First-principles data

trigonal KNaCaO2 (P-3m1)
functional: r²SCAN+rVV10
volume: 17.9 Å³/atom